DFT results

r2SCAN meta-GGA gives a (100) slab of AuCu$_2$NiSn$_2$ in C2/m, no. 12 (slab thickness = 19.5 Å) a surface energy γ of 0.9 J/m^2.